Task: estimate the r2SCAN+rVV10 result for the band of the torsion of OH bonded to Si (mixed with the bend of OH bonded to Hf and Si; one mode per cell) at the reacting site after the step O-H* + HfCl4 → O-HfCl3* + HCl on 4H-SiC(0001) surface with each topmost Si atom terminated by one OH group (1.0 nm² cell) (remark: not checked against measurements; an idealized termination; the product may have lower forms).
Answer: infrared intensity (per cell, field normal to the surface) 0.0 km/mol

Q: What does HSE06 on r2SCAN+rVV10 geometries give for ZrO<sub>2</sub> (Pca2₁) ((011) film at +1% biaxial strain, uniform polarization reversal with the polar and spacer layers swapping roles)?
A: The calculated band gap (at the transition state) is 5.9 eV.

Q: What does r2SCAN ΔSCF on r2SCAN+rVV10 geometries give for a Hf atom (in C4H12HfN2; bonded to 2 N, and to 3 O of the surface) of the adsorbed product of the step O-H* + O-Hf(NMe2)3* → (O)2Hf(NMe2)2* + HNMe2 (earlier: Hf(NMe2)4 binds at O-H and loses NMe2 as HNMe2) on hydroxylated monoclinic HfO2(001), with 7.6 bridging OH per nm² (coverage 0.95 per nm²) (remark: its lab check passed, but had no case like this; the product may have lower forms; less sure for a transition metal in a compound)?
A: The core-level Hf 4f7/2 binding-energy shift (relative to the substrate's own line) is -0.51 eV, the initial-state part of the Hf 4f7/2 shift (relative to the substrate's own line) is -0.66 eV and the final-state (screening) part of the Hf 4f7/2 shift (relative to the substrate's own line) is 0.15 eV.

Task: estimate the rev-vdW-DF2 result for the band of the umbrella of SnH3 bonded to Si (one mode per cell) at the reacting site after the step SnH4(g) → SnH3* + H* (at two bonded surface atoms (bare Si and bare Si)) on H/Si(110) (H-capped everywhere but the reacting site) (1.3 nm² cell) (remark: the product may have lower forms).
Answer: harmonic wavenumber 640 cm-1